compound & symmetry & case & theory & remark & result \\
\hline
dissociation of gaseous CrO₂Cl(NH₂)⁺ into CrO₂(NH₂) and Cl⁺ & - & - & ωB97M-V//ωB97X-D3(BJ) & not checked against measurements; unsure, as CCSD(T) disagrees; the double hybrid and the other functionals disagree & dissociation energy at 0 K 5.53 eV \\
Pca2₁ HfO₂ with 6.25% Bi on cation sites, compensated by vacancies on 1.56% of O sites & - & mechanically free, single Hf₃₀Bi₂O₆₃ SQS, monodomain, long axis as 1, polarization as 3, sign of P taken from the fluorite reference & r2SCAN meta-GGA & not checked against measurements & elastic constant C11 344 GPa; elastic constant C22 378 GPa; elastic constant C33 381 GPa; elastic constant C23 125 GPa; elastic constant C13 101 GPa; elastic constant C12 131 GPa \\
gas-phase ion-pair formation e⁻ + TiCl3(NEt2) → TiCl3⁻ + NEt2⁺ (rearranged) + e⁻ & - & - & PBE0-D3(BJ)//ωB97X-D3(BJ) & not checked against measurements & thermodynamic threshold (T = 0 K) 6.14 eV \\
gas-phase electron-impact dissociative ionization Mo(CO)₂ + e⁻ → CO⁺ + Mo(CO) + 2e⁻ & - & - & CCSD(T)//ωB97X-D3(BJ) & not checked against measurements; a ground state's spin is unsure & thermodynamic threshold (T = 0 K) 15.74 eV \\
ZrN & #225 & Si diffusing by the vacancy mechanism, N sublattice, paired with V_N, rich limits at the elemental references or the onset of spontaneous vacancy formation, other compounds not considered & optB86b-vdW on r2SCAN geometries & the same calculation in r2SCAN missed its lab check; diffusion in real samples may be far faster & activation energy for diffusion including vacancy formation in the zirconium-rich limit 3.22 eV; activation energy for diffusion including vacancy formation in the nitrogen-rich limit 6.04 eV \\
adsorbate-free Ru (0001) facet & - & surface Ru atom (bonded to 9 Ru, and to C of the adsorbate; 0.1 Å above the adsorbate-free surface's top heavy atom) beside the adsorbed product of the step Me* → CH2* + H* (earlier: Me is adsorbed alone), surface coverage 0.99 nm⁻² & r2SCAN ΔSCF on r2SCAN+rVV10 geometries & the product may have lower forms & ruthenium 3d5/2 electron binding energy below the Fermi level after calibration against a single experimental peak 279.77 eV; Ru 3d5/2 BE shift from the substrate signal -0.22 eV; initial-state component of the Ru 3d5/2 binding energy shift with respect to the substrate line -0.17 eV; core-hole screening contribution to the Ru 3d5/2 BE shift relative to the substrate signal -0.05 eV \\
rutile GeO2 & P42/mnm & interstitial W & r2SCAN meta-GGA & the spin is unsure; a lower state may be missing; the guest may have taken a host atom's site; this charge state isn't settled & local magnetic moment on the W atom in charge state +5, within its PAW sphere 0.82 μB \\
gaseous Mo(NtBu)H2 & - & name: (tert-butylimido)dihydridomolybdenum & B2GP-PLYP-D3(BJ)//ωB97X-D3(BJ) & not checked against measurements & adiabatic electron affinity EA_ad 0.94 eV \\
the reaction Nb(CH3)2* → Nb(CH2)(CH3)* + H* on Si-terminated NbSi2(10-12) & - & - & r2SCAN+rVV10//rev-vdW-DF2 & the same calculation in rev-vdW-DF2 missed its lab check; a bond is so stretched that an adsorbate may be little more than its pieces & reaction barrier measured from the adsorbed reactant 0.95 eV \\
adsorbate-free Mo (110) facet & - & C atom (in C2H5S; bonded to 2 H, C and S) of the adsorbed product of the step EtSH → SEt* + H* (EtSH dissociates at a bond to H), surface coverage 0.89 nm⁻² & RPBE ΔSCF on r2SCAN+rVV10 geometries & its lab check passed, but had no case like this; the product may have lower forms & carbon 1s electron binding energy below the Fermi level after calibration against a single experimental peak 284.95 eV \\
GaN & - & antisite N on the Ga sublattice, defect charge of 0 & r2SCAN meta-GGA & - & Q_N (Bader, single atom at r = 0.0 Å from the defect centre) -0.01 e; mean Bader charge per atom for 2 N atoms lying 1.5 Å from the defect center -1.08 e; Q_N (Bader, single atom at r = 1.6 Å from the defect centre) -1.08 e; Q_N (Bader, single atom at r = 2.7 Å from the defect centre) -1.60 e; mean Bader charge per atom for 3 Ga atoms lying 3.0 Å from the defect center 1.60 e; mean Bader charge per atom for 6 Ga atoms lying 3.1 Å from the defect center 1.60 e \\
gas-phase dissociative ionization e⁻ + AlBr3(NHMe2) → AlBr2(NHMe2)⁺ + Br + 2 e⁻ & - & - & B2GP-PLYP-D3(BJ)//ωB97X-D3(BJ) & not checked against measurements & thermodynamic threshold (T = 0 K) 10.37 eV \\
BN & F-43m & vacancy of B, in its lowest form at each charge & DD-r2SCAN & not checked against measurements & one third of the trace of the isotropic elastic dipole tensor, Tr(P)/3, in the 0 charge state (positive if the defect expands the lattice) 3.3 eV \\
ionizing collision of an electron with a free SeHBr molecule producing SeBr + H⁺ + 2e & - & - & ωB97M-V//ωB97X-D3(BJ) & not checked against measurements & thermodynamic threshold (T = 0 K) 16.40 eV \\
4H-SiC & - & Co atom occupying a Si lattice site, 4H polytype, Si(h) site, q = +1, no phonon-carrier scattering, defect concentration 1×10²⁰ cm⁻³, directionally averaged & PBEsol (partly with r2SCAN force constants) + T-matrix and Boltzmann transport & the same calculation in r2SCAN missed its lab check on dopants that give free carriers; from a small supercell, whose images affect the defect strongly & lattice thermal conductivity κL at 300 K in the mass-only approximation for defect scattering 264 W/(m K) \\
HfCp(NMe2)3 adsorbed on bare anatase TiO2(101) & - & coverage 0.52 per nm², intact & r2SCAN+rVV10 & the gap nearly closes, so it's sensitive to the cell and method & minimum Hf-O distance between adsorbate Hf and surface O 2.32 Å; minimum N-Ti distance between adsorbate N and surface Ti 2.12 Å; largest change in Hf-N bond length on adsorption 0.288 Å; largest change in Hf-C bond length on adsorption -0.045 Å; largest change in C-N bond length on adsorption 0.033 Å \\
amorphous indium zinc oxide with an atomic In:Zn ratio of 2:1 & - & In atom (with a share of the trapped electrons; neighbours O at 2.14, 2.23 and 2.45 Å; H at 1.97 Å; nearest metal In at 3.24 Å; 1.52 Å from the defect) at an O vacancy holding one H (charge -1; as H on metal; the missing O was bonded to 3 In; nearest metals In at 1.5 Å, In at 2.1 Å, In at 2.4 Å, Zn at 2.4 Å and In at 3.6 Å) & LAK ΔSCF on r2SCAN geometries & not checked against measurements; a learned potential made the glass; it may ionize in a larger cell; metals trap two of the electrons, and in HSE06 such forms are almost never as stable as charge +1; includes a lasting rearrangement of the glass; without the cell's charged background, about 0.2 eV higher per unit of positive charge & In 3d XPS binding energy shift vs. the mean over In atoms in the defect-free film -0.30 eV \\
a-InGaZnO (In:Ga:Zn = 2:2:1) & - & Ga atom (bonded to 5 O; 2.50 Å from the defect) at interstitial H (charge +1; as a hydroxyl; nearest metals Ga at 2.3 Å, Ga at 2.5 Å, Ga at 2.6 Å, In at 2.7 Å and In at 3.5 Å) & r2SCAN meta-GGA & not checked against measurements; a learned potential made the glass; includes a lasting rearrangement of the glass; without the cell's charged background, about 0.2 eV higher per unit of positive charge; with the core hole its sign may differ & initial-state Ga 1s core-level binding energy shift relative to the Ga average in the defect-free film -0.12 eV; Ga 1s binding energy shift in the initial-state approximation, relative to the same atom without the defect 0.12 eV \\
atomic Cl adsorbed on Ir(111) precovered with 7.8 Cl per nm² & - & 1.03 nm² cell & rev-vdW-DF2 & the search may have missed a lower arrangement of the layer & nearest surface Ir distance from adsorbate Cl 2.44 Å \\
low-cristobalite SiO₂(101) with 4.9 single silanol groups per square nanometre & - & reaction O-Hf(NEtMe)3* + N2H4 → O-Hf(NEtMe)2(NHNH2)* + HNEtMe (co-reactant's ligand exchange; following O-H* + Hf(NEtMe)4 → O-Hf(NEtMe)3* + HNEtMe; the grafted Hf is bonded to one O and one OH of the surface), in-plane supercell area 1.63 nm² & transition-state theory on rev-vdW-DF2//r2SCAN+rVV10 & r2SCAN+rVV10 missed its lab check on barriers; a barrierless path may exist; a higher saddle may lie on the way; a lower path may exist & log10[k(400 °C)/s⁻¹], starting from the adsorbed state 4.2 \\
ZrF₄ in its bulk form & C2/c & etch reaction ZrF4(s) + CH3CN(g) → ZrF4(CH3CN)(g) & rev-vdW-DF2//r2SCAN+rVV10 & only r2SCAN+rVV10 has a lab check's verdict & overall reaction energy per removed atom 1.18 eV \\
bare Cu(111) & - & reaction SiH2Cl* → SiH2* + Cl* (further dissociation; following SiH2Cl2 → SiH2Cl* + Cl*; the grafted Si is bonded to three Cu of the surface), 0.88 nm² cell & RPBE//r2SCAN+rVV10 & not checked against measurements & energy of reaction 0.38 eV \\
amorphous In-Ga-Zn oxide (In:Ga:Zn = 1:3:6) & - & Zn atom (bonded to 4 O at 1.95 to 2.03 Å), defect-free, quenched sample 3 & r2SCAN meta-GGA & such values missed their lab check; a learned potential made the glass & nuclear quadrupole coupling constant C_Q of ⁶⁷Zn 15.8 MHz; electric-field-gradient (EFG) asymmetry η 0.18 \\
O-deficient site (V_O) with added S close to the a-Al₂O₃/a-InGaZnO₄ interface & - & 5.1 angstroms inside the Al₂O₃ (amorphous) from interface 1 & r2SCAN meta-GGA & one site in one model; the same calculation in HSE06 missed its lab check & E(+2/0) − EV, with EV of amorphous InGaZnO₄ 0.96 eV \\